First-principles data

- *NH2 → *NH + *H on the Ni/Si-terminated NiSi(111) facet: harmonic transition-state theory on r2SCAN+rVV10//rev-vdW-DF2 (remark: the same calculation in rev-vdW-DF2 missed its lab check on barriers) log10 of the rate constant of the forward reaction in s⁻¹ at 200 °C 3.2, log10 of the rate constant of the forward reaction in s⁻¹ at 300 °C 4.6, log10 of the rate constant of the forward reaction in s⁻¹ at 400 °C 5.6, log10 of the backward rate constant in site⁻¹ s⁻¹ at 300 °C and unit coverages 2.6
- reaction W((CH3)3CN)2(N(CH3)2)2* + H* → W((CH3)3CN)2(N(CH3)2)* + HN(CH3)2* on W(110): harmonic transition-state theory on optB88-vdW//rev-vdW-DF2 (remark: the same calculation in rev-vdW-DF2 missed its lab check on barriers) log10 of the forward rate constant in s⁻¹ at 200 °C, per site at unit coverages -1.8, log10 of the forward rate constant in s⁻¹ at 300 °C, per site at unit coverages 1.0, log10 of the forward rate constant in s⁻¹ at 400 °C, per site at unit coverages 3.0, log10 of the backward rate constant in site⁻¹ s⁻¹ at 300 °C and unit coverages -0.8
- the reaction CH3NC(CH3)NCH* + O* → CH3NC(CH3)NC* + OH* on Ni(111): harmonic transition-state theory on rev-vdW-DF2 (remark: this method missed its lab check on barriers) log10 of the forward rate constant in s⁻¹ at 200 °C, per site at unit coverages 0.0, log10 of the forward rate constant in s⁻¹ at 300 °C, per site at unit coverages 2.4, log10 of the forward rate constant in s⁻¹ at 400 °C, per site at unit coverages 4.0, log10 of the backward rate constant in site⁻¹ s⁻¹ at 300 °C and unit coverages 0.6
- *CH2CCHCH + *O → *CHCHCCH + *OH on Rh(111): harmonic transition-state theory on optB88-vdW//rev-vdW-DF2 (remark: the same calculation in rev-vdW-DF2 missed its lab check on barriers) log10 of the forward rate constant in s⁻¹ at 200 °C, per site at unit coverages -1.6, log10 of the forward rate constant in s⁻¹ at 300 °C, per site at unit coverages 1.0, log10 of the forward rate constant in s⁻¹ at 400 °C, per site at unit coverages 2.8, log10 of the backward rate constant in site⁻¹ s⁻¹ at 300 °C and unit coverages 2.9
- reaction Al(N(CH3)2)(EtCp)* → Al(N(CH3)2)* + (EtCp)* on Al/Ir-terminated IrAl(110): harmonic transition-state theory on RPBE//rev-vdW-DF2 log10 of the rate constant of the forward reaction in s⁻¹ at 200 °C 9.3, log10 of the rate constant of the forward reaction in s⁻¹ at 300 °C 10.0, log10 of the rate constant of the forward reaction in s⁻¹ at 400 °C 10.5, log10 of the backward rate constant in site⁻¹ s⁻¹ at 300 °C and unit coverages 6.2
- surface reaction HCOOH_ads → COOH_ads + H_ads on single-crystal Cu(111): harmonic transition-state theory on rev-vdW-DF2 (remark: this method missed its lab check on barriers) log10 of the rate constant of the forward reaction in s⁻¹ at 200 °C 1.6, log10 of the rate constant of the forward reaction in s⁻¹ at 300 °C 3.5, log10 of the rate constant of the forward reaction in s⁻¹ at 400 °C 4.8, log10 of the backward rate constant in site⁻¹ s⁻¹ at 300 °C and unit coverages 6.7, log10 of the fraction of gas-phase collisions with the surface that lead to reaction at 300 °C -9.0
- reaction Mo(C6H6)* + O* → Mo(cyclo[CCHCHCHCHCH])* + OH* on Mo(321): harmonic transition-state theory on r2SCAN+rVV10//rev-vdW-DF2 (remark: the same calculation in rev-vdW-DF2 missed its lab check on barriers; the barrier may be far too high, as the path may not begin at the reactant's lowest pose) log10 of the forward rate constant in s⁻¹ at 200 °C, per site at unit coverages -4.4, log10 of the forward rate constant in s⁻¹ at 300 °C, per site at unit coverages -1.3, log10 of the forward rate constant in s⁻¹ at 400 °C, per site at unit coverages 0.9, log10 of the backward rate constant in site⁻¹ s⁻¹ at 300 °C and unit coverages 1.9
- the reaction Al(CH3)2ClI* → Al(CH3)ClI* + CH3* on Al-terminated θ-CuAl2(001): harmonic transition-state theory on r2SCAN+rVV10//rev-vdW-DF2 (remark: the same calculation in rev-vdW-DF2 missed its lab check on barriers) log10 of the rate constant of the forward reaction in s⁻¹ at 200 °C 9.8, log10 of the rate constant of the forward reaction in s⁻¹ at 300 °C 10.1, log10 of the rate constant of the forward reaction in s⁻¹ at 400 °C 10.3, log10 of the backward rate constant in site⁻¹ s⁻¹ at 300 °C and unit coverages 8.4